DFT results

Crystal & Space group & Functional & Formation energy [eV atom⁻¹] \\
\hline
rhombohedral Al₂HfS₅ & R3m & r2SCAN+rVV10 & -1.44 \\
Cu2FeRh3O7 & P63/mmc & r2SCAN+U & -1.03 \\
tetragonal In₂N & P4₂/nmc & DFT (r2SCAN) & 0.20 \\
tetragonal ordered Mg₀.₂₅Zn₀.₇₅Se & I-42m & DFT (r2SCAN) & -0.99 \\